Simulation summary

Within DFT (r2SCAN), F$_{6}$FrNaPb [No. 149] is found to have an effective mass of electrons of 1.20 m_0.

Within DFT (r2SCAN), Li5BS4 [Pmmn] is found to have an effective mass of electrons of 0.64 m_0.

GeLi$_{2}$Mn$_{3}$O$_{8}$ [No. 12] was studied in r²SCAN+U, where its effective mass of electrons equals 1.10 m_0.

C$_{16}$H$_{17}$F$_{3}$N$_{2}$O$_{2}$ [No. 2] was studied in r²SCAN+rVV10, where its effective mass of electrons equals 28.00 m_0.

Within r²SCAN+rVV10, AsCl$_{6}$HgRb [No. 149] is found to have an effective mass of electrons of 1.20 m_0.

Within r²SCAN+rVV10, C$_{20}$H$_{20}$O$_{6}$ [No. 2] is found to have an effective mass of electrons of 4.70 m_0.

C$_{5}$H$_{3}$ClCuN$_{2}$O$_{2}$ [No. 57] was studied in r²SCAN+rVV10, where its effective mass of electrons equals 4.90 m_0.

Within DFT (r2SCAN), Ag$_{2}$Cs$_{3}$F$_{9}$Rb [No. 164] is found to have an effective mass of electrons of 6.90 m_0.